Calculated properties

Within r2SCAN+rVV10, a loss peak (mostly the O-H stretch of hydrogen-bonded OH bonded to Hf and Si) in the infrared difference spectrum (after less before, reacting groups only, field normal to the surface, 20 cm-1 line width) of the step O-H* + O-HfI3* → (O)2HfI2* + HI (earlier: HfI4 binds at O-H and loses I as HI) on amorphous SiO2 with 4.1 OH/nm² (in-plane cell area of 1.5 nm²) (remark: such values missed their lab check in r2SCAN+rVV10; one small patch, and a learned potential made the glass; the product may have lower forms) is found to have a harmonic wavenumber of 3431 cm^-1.